interface between a-Al<sub>0.8</sub>Zn<sub>0.2</sub>O<sub>1.4</sub> and GaN
functional: dielectric-dependent PBE0
remark: a learned potential made the glass
computed band-gap energy of the gate insulator: 6.454 eV

interface between a-Hf<sub>0.8</sub>Ti<sub>0.2</sub>O<sub>2</sub> and 1L MoS<sub>2</sub>
functional: dielectric-dependent PBE0
remark: a learned potential made the glass; this method failed its lab check
computed band-gap energy of the gate insulator: 5.593 eV

interface between a-B<sub>0.6</sub>Sm<sub>0.4</sub>O<sub>1.5</sub> and 1L WSe<sub>2</sub>
functional: dielectric-dependent PBE0
remark: a learned potential made the glass; this method failed its lab check; 4f levels left out
computed band-gap energy of the gate insulator: 7.243 eV

amorphous Al0.7Nd0.3O1.5 on monolayer WS2
functional: dielectric-dependent PBE0
remark: a learned potential made the glass; this method failed its lab check; 4f levels left out
computed band-gap energy of the gate insulator: 6.333 eV

interface between a-Sm<sub>0.9</sub>Al<sub>0.1</sub>O<sub>1.09</sub>N<sub>0.27</sub> and GaAs
functional: dielectric-dependent PBE0
remark: a learned potential made the glass; this method failed its lab check; 4f levels left out
computed band-gap energy of the gate insulator: 3.744 eV

interface between a-B<sub>0.9</sub>Nb<sub>0.1</sub>O<sub>1.6</sub> and 4H-SiC
functional: dielectric-dependent PBE0
remark: a learned potential made the glass
computed band-gap energy of the gate insulator: 7.964 eV

amorphous Sc0.6Si0.4O1.03N0.44 on Si
functional: dielectric-dependent PBE0
remark: a learned potential made the glass; this method failed its lab check
computed band-gap energy of the gate insulator: 5.289 eV

amorphous B1O1.29N0.14 on Si
functional: dielectric-dependent PBE0
remark: a learned potential made the glass; this method failed its lab check
computed band-gap energy of the gate insulator: 9.322 eV

interface between a-Y<sub>2</sub>O<sub>3</sub> and 1L MoSe<sub>2</sub>
functional: dielectric-dependent PBE0
remark: a learned potential made the glass; this method failed its lab check
computed band-gap energy of the gate insulator: 5.464 eV

interface between a-Y<sub>0.8</sub>Zr<sub>0.2</sub>O<sub>1.6</sub> and 4H-SiC
functional: dielectric-dependent PBE0
remark: a learned potential made the glass
computed band-gap energy of the gate insulator: 5.606 eV

interface between a-Ho<sub>0.7</sub>Ge<sub>0.3</sub>O<sub>1.65</sub> and 4H-SiC
functional: dielectric-dependent PBE0
remark: a learned potential made the glass; 4f levels left out
computed band-gap energy of the gate insulator: 5.770 eV

interface between a-Ga<sub>0.8</sub>Mg<sub>0.2</sub>O<sub>1.4</sub> and Si
functional: dielectric-dependent PBE0
remark: a learned potential made the glass; this method failed its lab check
computed band-gap energy of the gate insulator: 4.903 eV

amorphous Ge0.7Si0.3O2 on 4H-SiC
functional: dielectric-dependent PBE0
remark: a learned potential made the glass
computed band-gap energy of the gate insulator: 7.448 eV

interface between a-Sc<sub>0.8</sub>Ba<sub>0.2</sub>O<sub>1.4</sub> and GaN
functional: dielectric-dependent PBE0
remark: a learned potential made the glass
computed band-gap energy of the gate insulator: 5.605 eV

interface between a-MgO and Ge
functional: dielectric-dependent PBE0
remark: a learned potential made the glass; this method failed its lab check
computed band-gap energy of the gate insulator: 5.660 eV

interface between a-Zr<sub>0.8</sub>Ti<sub>0.2</sub>O<sub>1.22</sub>N<sub>0.52</sub> and GaN
functional: dielectric-dependent PBE0
remark: a learned potential made the glass
computed band-gap energy of the gate insulator: 3.780 eV